DFT results

| compound | space group | functional | maximum Stoner factor |
|---|---|---|---|
| Ru2Tm | P6_3/mmc | linear response in LDA | 0.58 |
| In4SbTe3 | I4/mmm | linear response in LDA | 0.23 |